DFT results

hexagonal Hf$_4$C$_2$TeSe (space group P$\bar{6}$m2) / r2SCAN / density ρ: 11.74 g/cm^3 / average nearest-neighbor distance ⟨d$_{NN}$⟩: 2.451 Å / lattice parameter a: 3.477 Å / unit-cell edge length c: 12.76 Å / avg. NN distance at the Hf site (3 neighbors): 2.318 Å
WTiMo2Se8 (space group Imm2) / r²SCAN+rVV10 / density ρ: 6.946 g/cm^3 / average nearest-neighbor distance ⟨d$_{NN}$⟩: 2.533 Å / lattice parameter a: 3.337 Å / unit-cell edge length b: 25.96 Å / unit-cell edge length c: 5.827 Å / avg. NN distance at the Se site (3 neighbors): 2.541 Å
trigonal TiNb$_2$S$_2$Se$_4$ (space group P3m1) / r²SCAN+D3(BJ) / density ρ: 5.221 g/cm^3 / average nearest-neighbor distance ⟨d$_{NN}$⟩: 2.546 Å / lattice parameter a: 3.417 Å / avg. NN distance at the Nb site (6 neighbors): 2.589 Å
monoclinic carbon dioxide (CO$_2$) (space group Cc) / HSE06 / density ρ: 3.095 g/cm^3 / average nearest-neighbor distance ⟨d$_{NN}$⟩: 1.379 Å / lattice parameter a: 4.047 Å / unit-cell edge length b: 6.955 Å / unit-cell edge length c: 6.714 Å / lattice angle β of the conventional cell: 91.53 degrees; vs experimental value: CO2 (solid, Pa-3): density = 1.56 g/cm³ (solid)
tetragonal SrPdNiBiSb (space group P4/nmm) / r2SCAN / density ρ: 8.476 g/cm^3 / average nearest-neighbor distance ⟨d$_{NN}$⟩: 2.758 Å / lattice parameter a: 4.693 Å / unit-cell edge length c: 10.38 Å / avg. NN distance at the Pd site (4 neighbors): 2.728 Å
B1 magnesium oxide / rev-vdW-DF2 / density ρ: 3.558 g/cm^3 / lattice parameter a: 4.222 Å; vs experimental value: density = 3.58 g/cm³ (magnesia), a = 4.203 Å (face-centred cubic)
AuO (space group P21/c) / r2SCAN / density ρ: 11.96 g/cm^3 / average nearest-neighbor distance ⟨d$_{NN}$⟩: 2.018 Å / lattice parameter a: 5.907 Å / unit-cell edge length b: 3.775 Å / unit-cell edge length c: 5.655 Å / lattice angle β of the conventional cell: 110.4 degrees
monoclinic NaLu$_2$NbO$_6$ (space group P2$_1$/c) / PBEsol / density ρ: 7.596 g/cm^3 / average nearest-neighbor distance ⟨d$_{NN}$⟩: 2.035 Å / lattice parameter a: 5.319 Å / unit-cell edge length b: 5.612 Å / unit-cell edge length c: 9.680 Å / lattice angle β of the conventional cell: 121.8 degrees
monoclinic Ir$_3$Pt$_2$Ag (space group Cm) / PBEsol / density ρ: 20.22 g/cm^3 / average nearest-neighbor distance ⟨d$_{NN}$⟩: 2.699 Å / lattice parameter a: 14.35 Å / unit-cell edge length b: 2.732 Å / unit-cell edge length c: 4.770 Å / lattice angle β of the conventional cell: 109.3 degrees
orthorhombic rubidium germanium chloride (RbGeCl$_3$) (space group Pmn2$_1$) / HSE06 / density ρ: 2.807 g/cm^3 / average nearest-neighbor distance ⟨d$_{NN}$⟩: 2.681 Å / lattice parameter a: 4.047 Å / unit-cell edge length c: 7.963 Å / minimum nearest-neighbour distance for Rb: 3.302 Å
orthorhombic Ba$_2$CoZnN$_2$ (space group Pmmm) / PBEsol / density ρ: 6.246 g/cm^3 / average nearest-neighbor distance ⟨d$_{NN}$⟩: 2.154 Å / lattice parameter a: 3.552 Å / unit-cell edge length b: 3.837 Å / unit-cell edge length c: 8.329 Å / avg. NN distance at the Zn site (2 neighbors): 1.918 Å
tetragonal Li$_2$MnGeSe$_4$ (space group I$\bar{4}$2m) / r2SCAN / density ρ: 3.997 g/cm^3 / average nearest-neighbor distance ⟨d$_{NN}$⟩: 2.432 Å / lattice parameter a: 5.696 Å / unit-cell edge length c: 11.71 Å / avg. NN distance at the Li site (4 neighbors): 2.518 Å
trigonal VSn$_2$S$_5$Se (space group P3m1) / rev-vdW-DF2 / density ρ: 4.485 g/cm^3 / average nearest-neighbor distance ⟨d$_{NN}$⟩: 2.531 Å / lattice parameter a: 3.585 Å / unit-cell edge length c: 17.55 Å / avg. NN distance at the V site (6 neighbors): 2.489 Å
tetragonal Ba$_2$AgAuTe$_2$F$_2$ (space group P$\bar{4}$m2) / HSE06 / density ρ: 7.302 g/cm^3 / average nearest-neighbor distance ⟨d$_{NN}$⟩: 2.779 Å / lattice parameter a: 4.547 Å / unit-cell edge length c: 9.598 Å / avg. NN distance at the Au site (4 neighbors): 2.876 Å
tetragonal CoPtAg2Al4 (space group P4mm) / PBEsol / density ρ: 8.338 g/cm^3 / average nearest-neighbor distance ⟨d$_{NN}$⟩: 2.620 Å / lattice parameter a: 2.922 Å / unit-cell edge length c: 13.47 Å / avg. NN distance at the Ag site (8 neighbors): 2.786 Å
trigonal Ge$_2$S$_3$Te (space group P3m1) / r²SCAN+rVV10 / density ρ: 4.703 g/cm^3 / average nearest-neighbor distance ⟨d$_{NN}$⟩: 2.506 Å / lattice parameter a: 3.444 Å / unit-cell edge length c: 12.68 Å / avg. NN distance at the Ge site (6 neighbors): 2.558 Å
Hf2S2SeTe (space group Cm), Cm order with 50% unlike pairs / r²SCAN+rVV10 / density ρ: 6.794 g/cm^3 / average nearest-neighbor distance ⟨d$_{NN}$⟩: 2.609 Å / lattice parameter a: 12.60 Å / unit-cell edge length b: 7.279 Å / unit-cell edge length c: 7.950 Å / lattice angle β of the conventional cell: 122.7 degrees
Y2Cu4Bi5 (space group I4/mmm) / r2SCAN / density ρ: 9.535 g/cm^3 / average nearest-neighbor distance ⟨d$_{NN}$⟩: 2.887 Å / lattice parameter a: 4.507 Å / unit-cell edge length c: 25.32 Å / average Bi-site bond length (first coordination sphere): 3.003 Å
CuRuAl12 (space group R-3) / r2SCAN / density ρ: 3.845 g/cm^3 / average nearest-neighbor distance ⟨d$_{NN}$⟩: 2.716 Å / lattice parameter a: 7.276 Å / unit-cell edge length c: 13.80 Å / avg. NN distance at the Ru site (12 neighbors): 2.725 Å
triclinic Ag$_2$AlFeCl$_6$I$_2$ (space group P1), antiferromagnetic order between adjacent (010) planes / r2SCAN / density ρ: 3.348 g/cm^3 / average nearest-neighbor distance ⟨d$_{NN}$⟩: 2.308 Å
monoclinic V$_3$Fe$_2$ (space group C2/m) / r2SCAN / density ρ: 7.455 g/cm^3 / average nearest-neighbor distance ⟨d$_{NN}$⟩: 2.439 Å / lattice parameter a: 6.997 Å / unit-cell edge length b: 4.039 Å / unit-cell edge length c: 4.777 Å / lattice angle β of the conventional cell: 119.2 degrees
hexagonal KTaSe$_2$ (space group P6$_3$/mmc) / r2SCAN / density ρ: 6.936 g/cm^3 / average nearest-neighbor distance ⟨d$_{NN}$⟩: 2.773 Å / lattice parameter a: 3.584 Å / unit-cell edge length c: 16.27 Å / avg. NN distance at the Ta site (6 neighbors): 2.629 Å
tetragonal MgMn$_2$B$_2$ (space group I4/mmm) / PBEsol / density ρ: 5.267 g/cm^3 / average nearest-neighbor distance ⟨d$_{NN}$⟩: 2.073 Å / lattice parameter a: 3.300 Å / unit-cell edge length c: 9.022 Å / avg. NN distance at the Mn site (4 neighbors): 2.136 Å
Pt2CoPdNi4Si4 (space group Amm2) / r2SCAN / density ρ: 10.23 g/cm^3 / average nearest-neighbor distance ⟨d$_{NN}$⟩: 2.291 Å